HSE06 predicts that amorphous Ge₀.₂₈Si₀.₀₉Se₀.₆₃ (remark: a learned potential made the glass) has a calculated band gap excluding tail states of 2.299 eV.